an isolated slab with 10 metal-atom layers built from bulk P21/c HfO₂ in the (1̄01) orientation (bare) was studied in r²SCAN on r²SCAN+rVV10 geometries (remark: not checked against measurements), where its surface energy σ (mean of both faces) equals 1.6 J m-2, its energy difference E − E_m (m: bulk monoclinic P21/c phase) equals 349.7 meV per cation and its magnitude of the vacuum potential step across the slab equals 0.01 eV.
Within r²SCAN on r²SCAN+rVV10 geometries, a vacuum-separated ZrO₂ (201) slab containing 8 cation planes and constructed from the antipolar orthorhombic structure (space group Pbca) (indexed on a 10.1 × 5.3 × 5.1 Å cell, with 3 H2O taken up on each face per 75 Å² cell) (remark: the same calculation in r2SCAN+rVV10 missed its lab check) is found to have a surface energy σ (mean of both faces, relative to the crystal and free H2O at 0 K) of 0.5 J m-2 and an energy of adsorption on the initially bare film, per H₂O (negative when energetically favoured) of -1.615 eV.
Within r²SCAN on r²SCAN+rVV10 geometries, a freestanding (011)-oriented Hf₀.₅Zr₀.₅O₂ thin film 12 cation layers thick, cut from the ferroelectric orthorhombic Pca2_1 phase (polar axis c, Hf and Zr in alternate planes, with 1 × (F⁻ added on the positive face and O replaced by F on the negative face) per 37 Å² cell) (remark: not checked against measurements) is found to have a surface energy σ (mean of both faces, relative to the crystal and free HF and H2O at 0 K) of 0.9 J m-2, an energy measured from bulk monoclinic (P21/c) and reservoirs of free HF and H₂O at 0 K of 239.4 meV per cation, an E_rel of the parent crystal (reference: bulk monoclinic P21/c) of 54.6 meV per cation and a vacuum level step across the film (positive-polarization side minus negative-polarization side) of 2.20 eV.